First-principles data

Calculations on MgZr3O [Cmcm, no. 63] with LDA yield a near-Fermi-level density of states (DOS, window half-width ≈ 0.2 eV) of 0.640 states/eV per atom.
With r2SCAN, we obtain for hcp Ta [P63/mmc] a near-Fermi-level density of states (DOS, window half-width ≈ 0.2 eV) of 1.218 states/eV per atom, a mean Fermi speed of 5.079 10⁵ m/s and a structural energy difference relative to the Pm-3n form of 284.7 meV/atom.
Calculations on Mo3Rh [Pm-3n, no. 223] (biaxial ε∥ = +1.5%, (110) plane) with LDA yield a near-Fermi-level density of states (DOS, window half-width ≈ 0.2 eV) of 1.332 states/eV per atom.
With WC, we obtain for Ba2BiI [P4/mmm, no. 123] a near-Fermi-level density of states (DOS, window half-width ≈ 0.2 eV) of 0.131 states/eV per atom, an arithmetic mean of the Voigt and Reuss shear moduli of 13.13 GPa, an aggregate Young's modulus Y (VRH) of 34.45 GPa, an elastic stiffness constant C11 of 43.96 GPa, an elastic stiffness constant C12 of 32.89 GPa and an elastic stiffness constant C13 of 6.33 GPa.
Calculations on Au6InSn [Cmmm, no. 65] (+1.5% shear, axes [100] and [010]) with PBEsol yield a near-Fermi-level density of states (DOS, window half-width ≈ 0.2 eV) of 0.362 states/eV per atom, an energy difference ΔE with respect to the unstrained lattice of 0.272 meV/atom and a σ_shear of 0.328 GPa.
Calculations on Zr2PdMn3Al2 [P3m1] (+1.6% biaxial strain in the (10-10) plane) with PBEsol yield a near-Fermi-level density of states (DOS, window half-width ≈ 0.2 eV) of 1.048 states/eV per atom, a DOS spin polarization near EF of -31.12 %, a maximum local spin moment of 3.038 μB, an energy difference ΔE with respect to the unstrained lattice of 3.785 meV/atom and a mean in-plane normal stress in the tension-positive convention of 2.430 GPa.
Calculations on full-Heusler ZrCo2Ga [Fm-3m, no. 225] (biaxial ε∥ = +1%, (001) plane) with PBEsol+SOC yield a near-Fermi-level density of states (DOS, window half-width ≈ 0.2 eV) of 0.499 states/eV per atom, a maximum local spin moment of 0.561 μB and a maximum absolute m_orb over all atomic sites of 0.021 μB.
With HSE06, we obtain for ordered PuAs0.75P0.25 [Pm-3m, no. 221] (remark: doubtful: the cells may be in different spin or electronic states, so their differences needn't come from the stated change) a near-Fermi-level density of states (DOS, window half-width ≈ 0.2 eV) of 0.876 states/eV per atom, a DOS spin polarization near EF of 95.18 % and a maximum local spin moment of 4.834 μB.